Calculated properties

We ran hybrid DFT (HSE06) on ordered Zn0.25Cd0.75S0.5Se0.5 (#160) and found that its formation energy is -0.60 eV/atom.
We ran AM05 on Ti4RhPd intermetallic (#123) and found that its formation energy is -0.53 eV/atom.
We ran DFT (LDA) on PbHgSe2 (R3m) (remark: doubtful: it includes the strain energy of another functional's geometry) and found that its formation energy is -0.15 eV/atom.
When ordered Ga0.75Al0.25P0.25Sb0.75 (#160) is calculated with DFT (r2SCAN), the formation energy is -0.26 eV/atom.
When scandium zirconium titanium silicide (ScZr4TiSi4) (#83) is calculated with r2SCAN+SOC (remark: doubtful: it includes the strain energy of another functional's geometry), the formation energy is -0.88 eV/atom.
When Cd3SSe2 (I-4m2) is calculated with PET-OMat-S (machine-learned potential), the formation energy is -0.63 eV/atom.
We ran SevenNet-l3i5 (machine-learned potential) on F3 K3 O3 Te1 (#146) and found that its formation energy is -2.02 eV/atom.
We ran SCAN on Ti4InGeC2 (P-6m2) and found that its formation energy is -0.89 eV/atom.
We ran DFT (r2SCAN) on Zr2NiSi2 (Immm) and found that its formation energy is -0.94 eV/atom.
We ran PET-OMat-S (machine-learned potential) on Hf2Zr3Cu (P4/mmm) and found that its formation energy is -0.05 eV/atom.
We ran r2SCAN+D3(BJ) on ordered Mg0.4Cd0.6S0.2Se0.8 (#160) (remark: doubtful: it includes the strain energy of another functional's geometry) and found that its formation energy is -1.05 eV/atom.
We ran LAK on Ti3MoRu2 intermetallic (#123) (remark: doubtful: it includes the strain energy of another functional's geometry) and found that its formation energy is -0.57 eV/atom.